DFT results

Q: What does HISS give for germanium ditelluride (GeTe$_2$) (space group P-3m1)?
A: The computed electronic band gap is 0.00 eV.
Experimentally, GeTe2 (amorphous) has an optical gap of 0.85 eV (film, as-deposited, 100 nm thick, Tauc plot).

Q: What does HSE06 give for LuCdPO (space group R-3m)?
A: The computed electronic band gap is 1.21 eV.

Task: estimate the HSE06 result for RbNbSe$_3$ (space group Cmc2$_1$) ((001) plane strained biaxially by -1%).
Answer: computed E$_g$^dir 0.469 eV, energy relative to the unstrained structure 0.648 meV per atom and ⟨σ$_∥$⟩ (tension positive) -0.354 GPa

Task: estimate the r2SCAN result for AgInSTe (space group I212121).
Answer: formation enthalpy -0.46 eV atom⁻¹